Calculated properties

| Formula | Space group | Case | Method | Result |
|---|---|---|---|---|
| SrCaRu2O6 | Amm2 | [001] axis strained uniaxially by +1.6% | DFT (PBEsol) | strain energy 1.248 meV/atom; axial stress under uniaxial loading (tensile positive) 2.544 GPa |
| cubic CsSnBr3 | Pm-3m | +0.5% biaxial strain in the (110) plane | DFT (PBEsol) | strain energy 0.178 meV/atom; mean in-plane stress σ_∥ (positive = tensile) 0.176 GPa |
| thallous bromide | - | atomically thin sheet, ε_biax = +3.2% in plane | PW91 | strain energy 7.820 meV/atom; mean in-plane 2D stress (positive = tensile) 0.702 N/m |
| Sn4Se5S3 | Cm | [100] axis strained uniaxially by +1% | DFT (PBE) | strain energy 0.465 meV/atom; axial stress under uniaxial loading (tensile positive) 0.552 GPa |